A neutral native indium interstitial in InGa₃Se₄ (space group P3m1, #156) (biaxial ε∥ = -1% on (0001), 32 atoms/cell) was studied in PBE+D3(BJ), where its greatest distance moved by any host atom equals 0.444 Å.

Neutral interstitial lithium in Ga₃PAsSb (space group P3m1, #156) (24-atom cell, chemical potentials of the pure elements) was studied in r2SCAN+rVV10 (remark: doubtful: it includes the strain energy of another functional's geometry), where its formation energy E_f equals 0.42 eV.

Within HSE06, galena (PbS) (space group Fm-3m) is found to have a computed minimum direct energy gap of 0.955 eV. When it is measured, the smallest direct gap is 0.41 eV (rocksalt, 300 K, direct).

Within PBE0@PBE, InGaO₃ (0001) (space group R3̄, #148) (film thickness 14.3 Å) is found to have a computed Eg of 3.77 eV. Experimentally, bulk InGaO3 (β-Ga2O3 type, C2/m) has a band gap of 3.3 eV (approximate).

Within PBEsol, Mo₃FeCo₂B₃ (space group Amm2, #38) is found to have an atomic volume of 10.1 Å3/atom.

Zn₂TeSe (space group Pmc2₁, #26) was studied in PBEsol, where its formation energy equals -0.51 eV/atom.

LaYO₃ (112̄0) (space group P3m1, #156) (film thickness 5.7 Å) was studied in HSE06@PBE, where its electron affinity (EA) equals 1.14 eV.

YScCl₆ (space group R3, #146) was studied in PBE+D3(BJ) (remark: without LO-TO splitting), where its maximum zone-center phonon frequency (no LO-TO splitting) equals 315 cm-1.

Within PBE, a neutral As interstitial in BaTi2As2O (space group P4/mmm) (24-atom cell) is found to have a near-Fermi-level density of states (DOS, window half-width ≈ 0.4 eV) of 0.482 states/eV per atom.

D019 MoRh₃ (0001) (space group P6₃/mmc, #194) (film thickness 4.4 Å) was studied in PBE, where its mean nearest-neighbor separation equals 2.536 Å, its film thickness measured between the outermost atomic centers equals 2.133 Å and its minimum nearest-neighbour distance equals 2.536 Å.

Within LDA, Pb substituting for In in InTe (space group P63/mmc) (under -1.2% of biaxial strain in the (0001) plane, 1 in 16) (remark: doubtful: the moment doesn't fit the electron count, so bands are partly filled on this k-mesh) is found to have a total spin moment per cell of 0.556 μ_B and a maximum site-projected spin moment of 0.151 μ_B.

zinc-blende AlP (space group F4̄3m, #216) was studied in PET-MAD-S 1.6+D3(BJ) (machine-learned potential), where its polycrystalline longitudinal sound velocity equals 7.846 km/s, its shear sound speed (polycrystalline) equals 4.503 km/s and its Debye temperature (elastic) equals 546.4 K. As measured, AlP (F-43m) has a Debye temperature of 687 K (300 K).